DFT results

Task: estimate the HSE result for a (100) film of SrAu5Zn (about 11 Å thick, with Ag for the outermost Au).
Answer: work function 4.0 eV

Q: What does v2-sregTM give for a (11-20)-oriented Mg6Y2Zr surface (P6/mmm) (8.9 Å slab)?
A: The work function is 3.8 eV.

Q: What does AM05 give for a (100)-oriented CaPtAl surface (P4/nmm) (8.4 Å slab)?
A: The work function is 2.9 eV.

Q: What does rev-vdW-DF2 give for Sc substituting for Ta in a sheet of TaMoS2Te2 (1 in 6) (remark: doubtful)?
A: The work function is 5.0 eV.

Task: estimate the optB88-vdW result for a (0001)-oriented film of BaMo3Te3 (thickness ~11 Å, Sr replacing the outermost Ba atoms).
Answer: work function 3.6 eV

Q: What does HSE give for the (110) surface of MgPdAu6 (Fmmm) (9.3 Å film)?
A: The work function is 4.9 eV.

Q: What does HISS give for a (010)-oriented Ta5W surface (Cmmm) (13.8 Å slab)?
A: The work function is 5.0 eV.

Q: What does HISS give for a (11-20)-oriented Ir2CoPt surface (R3m) (5.4 Å slab) (remark: doubtful)?
A: The work function is 4.9 eV.

Q: What does GGA-PBEsol give for a (110)-oriented YGe3 surface (Cmcm) (7.8 Å slab)?
A: The work function is 3.2 eV.

Q: What does r²SCAN give for a (001)-oriented BiO2 surface (C2/c) (11.9 Å slab)?
A: The work function is 6.6 eV.

Q: What does HSE give for a (110)-oriented PdAuIn2 surface (Fm-3m) (9.4 Å slab)?
A: The work function is 4.4 eV.

Task: estimate the HSE result for a (110)-oriented V8Au surface (I4/mmm) (18.8 Å slab).
Answer: work function 4.6 eV

Task: estimate the MS0 result for a (110)-oriented CsCl-type LaAg surface (8.0 Å slab).
Answer: work function 2.9 eV

Q: What does GGA-PBEsol give for a (11-20)-oriented HfNbInC surface (P-3m1) (4.8 Å slab)?
A: The work function is 3.9 eV.

Q: What does GGA-PBEsol give for a (100)-oriented CoPdSi surface (P4/nmm) (10.5 Å slab)?
A: The work function is 4.8 eV.

Task: estimate the GGA-PBEsol result for the (110) surface of ZrNiBi (F-43m) (6.6 Å film).
Answer: work function 4.0 eV

Task: estimate the r²SCAN result for a (100)-oriented film of MgLaIrGe2 (thickness ~12 Å, Sc replacing the outermost La atoms).
Answer: work function 4.0 eV

Q: What does BEEF-vdW give for a (10-10)-oriented Sr2MgNiIn6 surface (P-3m1) (12.0 Å slab) (remark: doubtful: the cells may differ in a second way, such as a distortion that only some of them made, so their differences needn't come from the stated change)?
A: The work function is 3.3 eV.

Task: estimate the HSE result for a (010)-oriented Y6RuRh5 surface (Cmmm) (7.2 Å slab).
Answer: work function 3.7 eV

Task: estimate the HISS result for a (100)-oriented MgAg3ZnGa surface (P2_1/m) (14.8 Å slab).
Answer: work function 4.1 eV

Q: What does HSE give for a (001)-oriented VNiGe surface (P2_1/m) (13.4 Å slab)?
A: The work function is 4.5 eV.

Task: estimate the r²SCAN result for a (110)-oriented ZrPd4Zn5 surface (P4/mmm) (4.3 Å slab).
Answer: work function 4.5 eV

Q: What does r²SCAN+SOC give for a (11-20)-oriented IrPd5 surface (P-6m2) (5.5 Å slab)?
A: The work function is 5.0 eV.

Q: What does r²SCAN give for a (11-20)-oriented mitrofanovite Pt3Te4 surface (4.0 Å slab)?
A: The work function is 4.8 eV.